| Formula | Case | Method | Remark | Result |
|---|---|---|---|---|
| free-standing (011) slab of polar orthorhombic (Pca21) Hf$_{0.5}$Zr$_{0.5}$O$_{2}$ with 8 cation layers | polar axis c, Hf and Zr in alternate planes, with 1 × (O replaced by N on the positive face and O replaced by F on the negative face) per 37 Å² cell | r2SCAN+rVV10 | not checked against measurements; rough, as the bare film leaves this phase | energy change from the bare film (per pair of charges put on the faces, taking up HF and NH3 and giving off H2O, negative if favorable) 1.669 eV |
| a free-standing (111) film of 5 cation layers cut from cubic (Fm-3m) HfO2 | with 2 H2O taken up on each face per 44 Å² cell | LDA on r2SCAN+rVV10 geometries | the same calculation in r2SCAN+rVV10 missed its lab check; the film left that phase as it relaxed, and what it became depends on the search; the bare film was held to its symmetry | energy change from the bare film (per H2O taken up, negative if favorable) -1.661 eV |
| a free-standing (011) film of 8 cation layers cut from polar orthorhombic (Pca21) ZrO2 | polar axis c, with 1 × (3 O replaced by 2 N) on each face per 38 Å² cell | r2SCAN on r2SCAN+rVV10 geometries | not checked against measurements; includes the effect of the field from its faces' net charge; it may have no barrier to the lower form; rough, as the bare film leaves this phase; only metastable | energy change from the bare film (per 3 O replaced by 2 N, taking up NH3 and giving off H2O, negative if favorable) 5.176 eV |